Relaxed structures from a DFT study of V on W's site at the 1/2⟨111⟩ edge dislocation in W (Im-3m)

They can include metastable forms and reference structures, such as a clean host or a free molecule. Learned potentials proposed many of the starting structures, and made any amorphous part.

The defect in the dipole's cell (VW608), relaxed in PBEsol with the first 430 atoms held:
609
Lattice="39.8148 0 0 0.4843 31.2347 -2.5757 0 0 7.7272" pbc="T T T"
W 19.298 15.622 -1.289
W 0.711 15.689 -1.291
W 3.355 15.82 -1.294
W 16.659 15.759 -1.286
W 6.01 15.929 -1.294
W 14.012 15.882 -1.284
W 8.679 15.984 -1.291
W 11.351 15.967 -1.287
W 0.592 20.234 -1.29
W 19.429 20.182 -1.291
W 3.272 20.339 -1.292
W 16.762 20.297 -1.286
W 5.967 20.417 -1.292
W 11.377 20.444 -1.288
W 14.076 20.389 -1.286
W 8.672 20.455 -1.29
W 3.152 24.807 -1.289
W 16.925 24.777 -1.291
W 5.909 24.88 -1.291
W 8.663 24.918 -1.29
W 11.415 24.911 -1.289
W 14.168 24.861 -1.289
W 40.011 29.091 -1.287
W 3.028 29.21 -1.289
W 17.08 29.177 -1.29
W 5.849 29.31 -1.29
W 14.257 29.289 -1.29
W 8.653 29.368 -1.291
W 11.45 29.361 -1.29
W 5.374 9.097 -0.057
W 7.901 9.272 -0.063
W 0.574 0.068 -0.001
W 17.627 0.074 -0.002
W 3.426 0.197 -0.001
W 14.772 0.211 -0.003
W 6.273 0.311 -0.003
W 11.928 0.324 0
W 9.102 0.365 -0.002
W 26.237 4.12 -0.001
W 29.012 4.095 0
W 31.789 4.123 0.001
W 23.455 4.192 0
W 34.573 4.195 0
W 20.657 4.295 0.002
W 37.372 4.295 -0.003
W 0.37 4.408 -0.006
W 17.84 4.415 0.005
W 3.21 4.536 -0.01
W 14.991 4.553 0.006
W 6.105 4.687 -0.01
W 12.079 4.715 -0.001
W 9.093 4.819 0
W 23.569 8.638 -0.002
W 26.292 8.576 -0.002
W 29.019 8.553 -0.001
W 31.748 8.574 0.001
W 34.474 8.634 0.002
W 20.855 8.729 0.001
W 37.193 8.722 -0.002
W 18.154 8.838 0.008
W 39.901 8.827 -0.008
W 2.76 8.949 -0.023
W 15.489 8.968 0.026
W 10.375 9.293 0.041
W 29.024 13.022 -0.001
W 31.713 13.048 0.002
W 23.664 13.137 -0.005
W 26.338 13.055 -0.004
W 34.39 13.124 0.003
W 37.052 13.234 0.002
W 21.007 13.252 -0.003
W 18.364 13.384 -0.001
W 39.701 13.363 0
W 2.523 13.502 -0.004
W 15.731 13.528 0.002
W 5.157 13.643 -0.005
W 7.801 13.742 -0.004
W 13.098 13.666 0.002
W 10.452 13.753 0
W 18.472 17.949 0.001
W 39.592 17.923 -0.003
W 2.43 18.047 -0.005
W 5.097 18.148 -0.005
W 15.82 18.071 0.002
W 7.779 18.21 -0.003
W 10.468 18.217 0
W 13.151 18.166 0.002
W 18.644 22.481 -0.005
W 2.308 22.552 -0.002
W 5.031 22.632 -0.004
W 15.933 22.578 -0.001
W 7.758 22.681 -0.003
W 10.486 22.687 -0.001
W 13.212 22.651 0
W 18.875 26.91 -0.005
W 2.158 26.983 0
W 16.072 27.02 -0.002
W 4.952 27.076 -0.002
W 7.733 27.134 -0.003
W 10.508 27.145 -0.002
W 13.285 27.104 -0.001
W 38.972 31.217 -0.001
W 12.895 9.13 0.063
W 7.845 6.914 1.249
W 22.458 2.027 1.288
W 36.509 2.071 1.286
W 19.623 2.152 1.289
W 39.346 2.193 1.285
W 2.385 2.325 1.284
W 16.77 2.29 1.288
W 13.895 2.44 1.286
W 5.261 2.468 1.286
W 8.141 2.579 1.282
W 11.014 2.568 1.288
W 28.098 6.325 1.287
W 30.85 6.332 1.288
W 22.591 6.436 1.289
W 25.346 6.362 1.287
W 33.605 6.383 1.288
W 19.829 6.534 1.292
W 36.365 6.465 1.286
W 17.058 6.646 1.3
W 39.13 6.564 1.281
W 2.091 6.674 1.271
W 4.908 6.789 1.259
W 14.248 6.765 1.31
W 11.331 6.902 1.325
W 25.418 10.831 1.284
W 28.12 10.79 1.286
W 30.826 10.796 1.288
W 33.528 10.847 1.29
W 22.728 10.913 1.284
W 36.219 10.936 1.29
W 20.054 11.022 1.287
W 38.894 11.047 1.287
W 17.401 11.149 1.293
W 1.731 11.175 1.279
W 4.355 11.326 1.27
W 14.775 11.3 1.302
W 6.958 11.479 1.267
W 9.565 11.543 1.288
W 12.173 11.461 1.306
W 22.818 15.442 1.283
W 36.124 15.464 1.291
W 20.178 15.576 1.285
W 38.766 15.598 1.287
W 1.592 15.734 1.284
W 17.539 15.714 1.289
W 14.896 15.844 1.292
W 4.239 15.86 1.281
W 12.24 15.945 1.29
W 6.899 15.955 1.283
W 9.57 15.986 1.287
W 1.483 20.271 1.284
W 17.653 20.261 1.288
W 4.169 20.369 1.283
W 6.868 20.435 1.285
W 12.278 20.431 1.289
W 14.973 20.361 1.29
W 9.574 20.457 1.287
W 1.309 24.746 1.289
W 17.845 24.745 1.283
W 4.072 24.835 1.286
W 15.086 24.836 1.286
W 6.828 24.898 1.285
W 9.58 24.921 1.286
W 12.332 24.899 1.287
W 1.141 29.131 1.288
W 18.025 29.135 1.285
W 3.97 29.246 1.286
W 6.786 29.336 1.285
W 12.383 29.343 1.285
W 15.196 29.255 1.286
W 9.586 29.374 1.285
W 3.644 8.994 2.544
W 6.228 9.16 2.504
W 8.746 9.3 2.54
W 18.579 0.028 2.575
W 1.525 0.112 2.575
W 4.377 0.238 2.574
W 15.724 0.166 2.573
W 7.218 0.338 2.571
W 12.874 0.291 2.574
W 10.042 0.362 2.574
W 27.163 4.106 2.575
W 29.937 4.099 2.576
W 32.716 4.143 2.576
W 24.384 4.164 2.575
W 35.505 4.226 2.575
W 21.591 4.258 2.577
W 38.308 4.331 2.572
W 1.313 4.449 2.568
W 18.781 4.373 2.579
W 15.946 4.505 2.583
W 4.167 4.583 2.566
W 7.089 4.737 2.574
W 13.058 4.661 2.581
W 10.076 4.81 2.566
W 24.476 8.614 2.573
W 27.2 8.563 2.574
W 29.928 8.555 2.576
W 32.656 8.59 2.577
W 21.758 8.696 2.575
W 35.381 8.661 2.577
W 19.052 8.8 2.581
W 38.098 8.755 2.572
W 0.982 8.865 2.564
W 16.375 8.921 2.593
W 13.754 9.07 2.625
W 11.222 9.255 2.642
W 27.232 13.038 2.573
W 29.921 13.024 2.576
W 24.554 13.105 2.571
W 32.607 13.068 2.578
W 21.891 13.211 2.572
W 35.28 13.158 2.579
W 19.244 13.339 2.574
W 37.936 13.276 2.577
W 0.766 13.408 2.574
W 16.608 13.479 2.577
W 3.401 13.55 2.571
W 13.976 13.623 2.578
W 6.037 13.683 2.571
W 11.336 13.732 2.577
W 8.685 13.758 2.573
W 19.353 17.905 2.576
W 0.66 17.966 2.572
W 16.705 18.033 2.577
W 3.317 18.084 2.57
W 14.043 18.138 2.578
W 5.99 18.174 2.571
W 8.675 18.219 2.573
W 11.364 18.205 2.576
W 16.838 22.548 2.574
W 3.215 22.581 2.572
W 14.12 22.63 2.576
W 5.939 22.653 2.572
W 8.667 22.688 2.573
W 11.395 22.68 2.575
W 3.09 27.016 2.574
W 17.005 26.986 2.572
W 5.88 27.1 2.573
W 8.658 27.144 2.573
W 11.433 27.137 2.574
W 14.212 27.08 2.574
W 20.015 31.216 2.575
W 3.022 6.712 3.841
W 5.87 6.835 3.829
W 5.223 11.382 3.842
W 7.826 11.514 3.846
W 20.57 2.109 3.864
W 37.454 2.111 3.861
W 0.48 2.236 3.86
W 17.724 2.243 3.864
W 3.342 2.372 3.86
W 14.856 2.39 3.862
W 6.223 2.512 3.862
W 11.973 2.532 3.86
W 9.099 2.584 3.859
W 26.263 6.345 3.862
W 29.015 6.322 3.863
W 31.768 6.345 3.864
W 23.51 6.408 3.863
W 34.524 6.407 3.863
W 20.75 6.499 3.866
W 37.286 6.497 3.86
W 0.238 6.599 3.854
W 17.984 6.607 3.872
W 15.193 6.724 3.884
W 8.96 6.919 3.85
W 12.319 6.864 3.899
W 26.318 10.813 3.861
W 29.022 10.786 3.862
W 31.728 10.808 3.864
W 23.624 10.882 3.859
W 34.427 10.874 3.866
W 20.943 10.983 3.861
W 37.113 10.971 3.865
W 18.283 11.105 3.866
W 39.78 11.088 3.86
W 2.609 11.222 3.852
W 15.648 11.246 3.874
W 13.041 11.413 3.883
W 10.437 11.53 3.874
W 21.058 15.53 3.86
W 37.005 15.508 3.865
W 39.646 15.643 3.862
W 18.419 15.668 3.863
W 2.473 15.778 3.858
W 15.778 15.802 3.867
W 5.124 15.897 3.857
W 13.127 15.916 3.867
W 7.788 15.974 3.86
W 10.46 15.981 3.864
W 18.542 20.222 3.863
W 2.377 20.306 3.859
W 15.868 20.331 3.865
W 5.068 20.395 3.859
W 7.77 20.447 3.861
W 13.178 20.412 3.865
W 10.476 20.453 3.863
W 2.231 24.778 3.863
W 16.005 24.808 3.861
W 4.99 24.859 3.861
W 7.746 24.911 3.861
W 10.498 24.919 3.862
W 13.25 24.882 3.862
W 18.971 29.092 3.86
W 2.086 29.171 3.863
W 16.137 29.217 3.861
W 4.91 29.28 3.861
W 13.319 29.319 3.861
W 7.72 29.356 3.861
W 10.518 29.371 3.861
W 16.676 0.12 5.149
W 5.325 0.277 5.149
W 13.822 0.253 5.149
W 8.161 0.356 5.148
W 36.438 4.259 5.149
W 39.246 4.369 5.146
W 2.259 4.491 5.142
W 5.133 4.634 5.141
W 11.078 4.768 5.137
W 25.384 8.593 5.149
W 39.001 8.79 5.146
W 1.873 8.905 5.135
W 4.513 9.043 5.108
W 7.064 9.223 5.073
W 28.128 13.027 5.149
W 25.445 13.078 5.147
W 22.777 13.173 5.147
W 20.125 13.295 5.148
W 1.645 13.455 5.149
W 4.278 13.598 5.146
W 6.918 13.717 5.147
W 38.711 17.879 5.149
W 1.544 18.008 5.147
W 4.206 18.118 5.146
W 6.884 18.195 5.147
W 17.742 22.515 5.148
W 4.122 22.608 5.147
W 6.848 22.669 5.148
W 17.939 26.949 5.147
W 6.806 27.119 5.148
W 9.583 27.148 5.149
W 15.141 27.052 5.149
W 39.438 0.025 5.15
W 2.475 0.155 5.151
W 10.984 0.347 5.151
W 25.311 4.14 5.151
W 28.088 4.098 5.151
W 30.863 4.108 5.152
W 22.524 4.224 5.152
W 33.644 4.167 5.151
W 19.72 4.334 5.154
W 16.896 4.459 5.158
W 14.028 4.606 5.156
W 8.095 4.783 5.159
W 28.11 8.556 5.15
W 30.838 8.562 5.152
W 33.565 8.611 5.153
W 22.663 8.666 5.15
W 36.287 8.69 5.151
W 19.952 8.763 5.154
W 17.263 8.878 5.163
W 14.616 9.017 5.187
W 12.057 9.2 5.225
W 9.556 9.3 5.156
W 30.817 13.033 5.152
W 33.499 13.094 5.154
W 36.167 13.195 5.154
W 38.819 13.319 5.152
W 17.486 13.431 5.151
W 14.854 13.577 5.154
W 12.218 13.703 5.154
W 9.568 13.762 5.15
W 20.233 17.86 5.15
W 17.589 17.992 5.153
W 14.932 18.106 5.154
W 9.572 18.221 5.15
W 12.259 18.189 5.153
W 1.403 22.52 5.151
W 15.027 22.606 5.151
W 9.577 22.69 5.15
W 12.304 22.668 5.151
W 1.223 26.947 5.152
W 4.022 27.047 5.15
W 12.358 27.123 5.15
W 20.968 31.17 5.151
W 35.567 2.032 6.438
W 21.515 2.067 6.44
W 18.675 2.197 6.44
W 38.399 2.151 6.436
W 1.431 2.28 6.436
W 15.814 2.339 6.439
W 4.301 2.42 6.437
W 12.933 2.49 6.436
W 7.182 2.55 6.436
W 10.057 2.582 6.439
W 27.181 6.332 6.438
W 29.933 6.325 6.439
W 24.428 6.383 6.439
W 32.686 6.362 6.44
W 35.444 6.435 6.438
W 21.671 6.467 6.441
W 38.208 6.53 6.435
W 1.163 6.636 6.426
W 18.907 6.569 6.446
W 3.961 6.749 6.413
W 6.849 6.882 6.393
W 27.219 10.799 6.437
W 29.924 10.788 6.439
W 32.629 10.825 6.441
W 21.835 10.947 6.436
W 24.52 10.855 6.435
W 35.324 10.903 6.442
W 38.005 11.008 6.439
W 0.849 11.131 6.433
W 19.167 11.063 6.44
W 16.523 11.196 6.447
W 3.483 11.273 6.424
W 6.089 11.435 6.417
W 8.694 11.537 6.429
W 21.938 15.485 6.435
W 37.886 15.553 6.44
W 16.128 6.685 6.456
W 13.293 6.811 6.466
W 10.273 6.922 6.451
W 13.906 11.357 6.457
W 11.304 11.501 6.455
W 29.903 19.716 -1.278
W 27.297 19.752 -1.305
W 32.508 19.808 -1.269
W 24.693 19.89 -1.307
W 22.075 20.048 -1.298
W 35.115 19.967 -1.275
W 37.748 20.11 -1.284
W 28.308 24.327 -1.298
W 25.296 24.434 -1.317
W 34.635 24.491 -1.265
W 22.465 24.558 -1.306
W 37.432 24.605 -1.277
W 0.388 24.712 -1.285
W 19.688 24.674 -1.296
W 28.535 28.656 -1.291
W 31.407 28.678 -1.281
W 25.66 28.755 -1.289
W 34.291 28.818 -1.286
W 22.779 28.906 -1.29
W 19.919 29.047 -1.291
W 37.162 28.961 -1.286
W 31.737 24.356 -1.243
W 26.546 22.053 -0.074
W 26.381 17.544 -0.004
W 29.029 17.487 -0.002
W 31.678 17.528 0.002
W 34.318 17.643 0.002
W 23.744 17.668 -0.005
W 21.112 17.813 -0.002
W 36.952 17.786 0.001
W 29.051 21.976 0
W 23.982 22.228 -0.037
W 34.089 22.195 0.041
W 36.726 22.335 0.015
W 21.334 22.365 -0.014
W 39.411 22.451 0.004
W 30.483 26.435 0.003
W 27.509 26.477 0.011
W 24.561 26.639 -0.008
W 33.458 26.601 0.009
W 36.335 26.749 0.008
W 21.698 26.785 -0.009
W 39.164 26.873 0.003
W 27.611 30.894 -0.001
W 30.433 30.88 0.002
W 24.772 30.991 0
W 33.267 30.961 0.001
W 21.919 31.124 0
W 36.118 31.085 -0.001
W 31.542 22.018 0.074
W 25.277 1.924 1.288
W 28.078 1.87 1.288
W 30.874 1.885 1.289
W 33.684 1.961 1.288
W 25.47 15.33 1.282
W 28.136 15.264 1.285
W 30.807 15.271 1.289
W 33.472 15.346 1.292
W 28.164 19.724 1.273
W 30.773 19.735 1.303
W 25.559 19.834 1.266
W 33.376 19.858 1.307
W 22.95 19.998 1.275
W 35.99 20.018 1.298
W 20.314 20.139 1.283
W 38.632 20.153 1.289
V 29.595 24.339 1.301
W 26.268 24.384 1.251
W 32.726 24.403 1.321
W 23.4 24.52 1.266
W 35.572 24.529 1.308
W 20.611 24.636 1.277
W 38.358 24.642 1.295
W 26.62 28.711 1.288
W 29.494 28.65 1.291
W 32.369 28.723 1.289
W 23.738 28.855 1.286
W 35.25 28.867 1.289
W 20.87 29.001 1.285
W 38.114 29.005 1.289
W 27.379 21.994 2.508
W 24.845 22.175 2.526
W 27.263 17.517 2.572
W 29.912 17.49 2.576
W 24.622 17.623 2.571
W 32.559 17.561 2.578
W 35.196 17.69 2.578
W 21.99 17.765 2.573
W 37.831 17.833 2.575
W 29.858 21.976 2.594
W 32.373 22.083 2.644
W 34.956 22.245 2.606
W 22.222 22.322 2.557
W 19.545 22.443 2.569
W 37.616 22.376 2.586
W 0.499 22.486 2.577
W 28.521 26.422 2.577
W 31.497 26.494 2.573
W 25.532 26.583 2.568
W 22.647 26.74 2.567
W 34.426 26.656 2.585
W 37.281 26.792 2.582
W 19.813 26.87 2.57
W 40.102 26.911 2.578
W 28.553 30.877 2.576
W 31.376 30.899 2.579
W 25.721 30.951 2.576
W 34.216 31.001 2.576
W 22.871 31.078 2.576
W 37.069 31.129 2.574
W 26.428 19.787 3.843
W 23.823 19.946 3.848
W 27.261 24.344 3.823
W 24.342 24.479 3.84
W 21.536 24.598 3.849
W 26.212 1.9 3.864
W 29.01 1.867 3.864
W 31.809 1.905 3.864
W 23.399 1.989 3.864
W 34.624 1.994 3.863
W 26.358 15.301 3.859
W 29.027 15.26 3.862
W 31.697 15.289 3.866
W 23.701 15.401 3.858
W 34.357 15.382 3.868
W 29.035 19.714 3.856
W 31.64 19.768 3.88
W 34.244 19.914 3.88
W 21.196 20.094 3.856
W 36.867 20.066 3.87
W 39.518 20.194 3.863
W 30.731 24.331 3.887
W 33.686 24.45 3.891
W 36.505 24.567 3.879
W 18.766 24.71 3.857
W 39.28 24.678 3.869
W 27.582 28.667 3.858
W 30.453 28.659 3.87
W 24.698 28.804 3.863
W 33.33 28.769 3.866
W 36.208 28.916 3.866
W 21.824 28.954 3.861
W 39.063 29.048 3.865
W 28.146 17.497 5.149
W 25.501 17.581 5.147
W 22.867 17.717 5.147
W 28.225 21.958 5.105
W 25.704 22.118 5.089
W 23.108 22.276 5.125
W 20.442 22.405 5.142
W 26.51 26.528 5.148
W 23.601 26.691 5.143
W 20.754 26.829 5.144
W 26.667 30.918 5.149
W 30.795 17.505 5.152
W 33.439 17.6 5.154
W 36.074 17.738 5.153
W 30.7 21.972 5.21
W 33.226 22.143 5.206
W 35.838 22.292 5.172
W 38.512 22.414 5.158
W 29.498 26.417 5.151
W 32.485 26.547 5.16
W 35.383 26.704 5.16
W 38.224 26.833 5.156
W 29.493 30.872 5.152
W 32.32 30.926 5.155
W 23.822 31.033 5.152
W 35.167 31.042 5.151
W 38.021 31.173 5.15
W 27.146 1.881 6.44
W 29.942 1.873 6.44
W 32.745 1.93 6.44
W 24.339 1.955 6.439
W 27.246 15.279 6.435
W 29.917 15.261 6.44
W 32.585 15.315 6.443
W 24.585 15.363 6.434
W 35.241 15.422 6.443
